According to r2SCAN, a Ga atom (bonded to 5 O; to 4 O without the defect; 3.36 Å from the defect) at an O vacancy with one H 2.5 Å away (charge -1; as H on metal; the missing O was bonded to 2 In, 1 Ga and 1 Zn; the metals nearest to the vacant site are In at 1.8 Å, In at 1.9 Å, In at 2.7 Å, In at 3.3 Å and Ga at 3.6 Å) in In-Ga-Zn oxide (amorphous, 5:1:3 metal atomic ratio) (remark: not checked against measurements; a learned potential made the glass; it may ionize in a larger cell; metals trap two of the electrons, and in HSE06 such forms are almost never as stable as charge +1; without the cell's charged background, about 0.2 eV higher per unit of positive charge; with the core hole its sign may differ) has an initial-state Ga 1s binding-energy shift (relative to its element's mean in the defect-free film) of -0.31 eV and an initial-state Ga 1s binding-energy shift (relative to the same atom without the defect) of -0.40 eV.

According to r2SCAN, a Ga atom (bonded to 5 O; 3.18 Å from the defect) at an O vacancy with one H 3.8 Å away (charge -1; as H on metal; the missing O was bonded to 3 Ga; the metals nearest to the vacant site are Ga at 1.4 Å, In at 2.1 Å, Zn at 2.4 Å, Ga at 3.3 Å and Ga at 3.4 Å) in amorphous In-Ga-Zn oxide (In:Ga:Zn = 1:3:2) (remark: not checked against measurements; a learned potential made the glass; metals trap two of the electrons, and in HSE06 such forms are almost never as stable as charge +1; without the cell's charged background, about 0.2 eV higher per unit of positive charge; with the core hole its sign may differ) has an initial-state Ga 1s binding-energy shift (relative to its element's mean in the defect-free film) of -0.25 eV and an initial-state Ga 1s binding-energy shift (relative to the same atom without the defect) of -0.10 eV.